Calculations on a 6-layer stack of MoS2 in AbA BcB CaC AbA CaC AbA stacking (sites lettered from the bottom, anions in capitals) with rev-vdW-DF2 (remark: not checked against measurements) yield a spacing between the facing atomic planes of layers 1 and 2 (from the bottom) of 3.016 Å, a spacing between the facing atomic planes of layers 2 and 3 (from the bottom) of 3.015 Å, a spacing between the facing atomic planes of layers 3 and 4 (from the bottom) of 3.015 Å, a spacing between the facing atomic planes of layers 4 and 5 (from the bottom) of 3.016 Å and a spacing between the facing atomic planes of layers 5 and 6 (from the bottom) of 3.018 Å.